Q: What does r²SCAN+rVV10 give for initially bare AlN(10-10), after replacing 4.3 N per nm² by 3 Cl each (simulation cell with a 0.93 nm² cross-section parallel to the surface) (remark: a rebuilt layer, which a real surface needn't reach; from a provisional projection)?
A: The mean ICOHP of the intact Al–N back bonds before modification, for surface Al bonded to 1 Cl of the added atoms is -5.79 eV and the mean ICOHP per intact Al–N back bond in the modified surface, surface Al carrying 1 added Cl is -5.80 eV.

Q: What does r²SCAN+rVV10 give for a rearranged form of amorphous Si3N4 with F and NH, after replacing 1.7 N per nm² by 3 F each (1.16 nm² cell) (remark: a rebuilt layer, which a real surface needn't reach; from a provisional projection; one patch of a glass that a learned potential made)?
A: The mean ICOHP of the intact Si–N back bonds before modification, for surface Si bonded to 1 F of the added atoms is -7.79 eV and the mean ICOHP per intact Si–N back bond in the modified surface, surface Si carrying 1 added F is -8.04 eV.